Simulation summary

crystal; space group; theory; occupied Te 5s band centre relative to the VBM [eV]; Te 5p PDOS per atom integrated over occupied states; occupied Te 5p band centre relative to the VBM [eV]
monoclinic RbBiMgTe3; P21/m, monoclinic; r²SCAN+rVV10; -10.04; 4.8; -1.50